Calculated properties

Crystal, System, Method, Remark, Mean bond distance of the stretching bonds [Å], Cartesian interatomic force constant along the bond [eV/Å²], Proportion of the band due to the named motion [%]
α-cristobalite SiO2(101) with 4.9 single silanols per nm², "band of the Si-O stretch of OH bonded to Si (mixed with the motion of the slab's own bonds; bend of OH bonded to Si; the lower in wavenumber of 2 such; 2 modes per cell) at the reacting site after the step O-Hf(C5H5)2Cl* + H2O → O-Hf(C5H5)2(OH)* + HCl (earlier: HfCp2Cl2 binds at O-H and loses Cl as HCl), 1.6 nm² cell", r2SCAN+rVV10, the product may have lower forms, 1.633, 26.0, 56